1. RbKMn₂Ga₄(PO₄)₆·4H₂O in C2, V_{Mn}[0], manganese-rich environment: r2SCAN+U formation energy 6.06 eV
2. AlTaO₄ in C2/m, element: O: DFT-r2SCAN energy of a vacancy of O in a face 5.98 eV
3. ZnSc2O4 in Fd-3m: DFT-HSE06 least vertical distance from the electrons' band to the next, near its edge, in HSE06, up to 5 eV 0.67 eV
4. Th2Al in I4/mcm, (110) surface: r2SCAN+rVV10 surface energy 1.54 J/m²
5. pyrochlore Tm₂Ti₂O₇: DFT-HSE06 formation energy -3.52 eV per atom
6. Bi12SnO20 in I23, Tl on Bi's site: r2SCAN, against HSE06's band edges defect's acceptor level, above the valence-band top 1.69 eV, defect's deepest level, from the nearer band edge 1.69 eV
7. ordered AgInSe₁.₅S₀.₅ in C2, Bi_{Se}: r2SCAN+rVV10, against HSE06's band edges defect's donor level, below the conduction-band bottom 0.77 eV, defect's acceptor level, above the valence-band top 1.12 eV, defect's deepest level, from the nearer band edge 0.40 eV
8. Al(SH)S in Cmc2₁: vdW-DF3-opt2 theoretical band gap 1.83 eV
9. LaBi₁₆Sc₁₅O₄₈ in R3: r2SCANh (remark: with spin-orbit coupling) energy above competing phases 59 meV/atom
10. HoCo₂Ga₃ in Cmcm: DFT-r2SCAN (remark: 4f moments left out) largest atomic moment 0.83 μB, magnetisation 0.00 T, size of the spin polarisation at Fermi level 0.00 %, lead of parallel spins over the best other order -12 meV per magnetic atom
11. trirutile Li₂GeF₆: DFT-r2SCAN mean energy of the longitudinal polar phonons 69 meV
12. YPdCd₂ in Cmcm, (131) surface: DFT-r2SCAN work function 3.70 eV